Computed values

triclinic La4Zr3O12 in No. 2
functional: r2SCAN
11 component of the elastic stiffness tensor in Voigt notation: 252 GPa
12 component of the elastic stiffness tensor in Voigt notation: 120 GPa
13 component of the elastic stiffness tensor in Voigt notation: 111 GPa
22 component of the elastic stiffness tensor in Voigt notation: 215 GPa
23 component of the elastic stiffness tensor in Voigt notation: 108 GPa
33 component of the elastic stiffness tensor in Voigt notation: 220 GPa

tetragonal SrPtGaAl2 in No. 107
functional: r2SCAN
11 component of the elastic stiffness tensor in Voigt notation: 144 GPa
12 component of the elastic stiffness tensor in Voigt notation: 28.3 GPa
13 component of the elastic stiffness tensor in Voigt notation: 64.0 GPa
33 component of the elastic stiffness tensor in Voigt notation: 145 GPa
44 component of the elastic stiffness tensor in Voigt notation: 49.2 GPa
66 component of the elastic stiffness tensor in Voigt notation: 37.8 GPa